First-principles data

O_ad on TaSi₂(10-12) (Si termination), O coverage 9.8 atoms/nm² (10 per cell), most weakly bound adatom at its most stable site, the rest staying adsorbed by rev-vdW-DF2 (remark: metastable, as a structure with one of the layer's atoms under the surface lies lower) -> height of O above the clean surface's top atoms 0.14 Å, distance from O to the nearest Si 1.69 Å, distance from O to the nearest Ta 2.33 Å, distance from O to the nearest other O of the layer 2.38 Å, Bader charge of O -1.55 e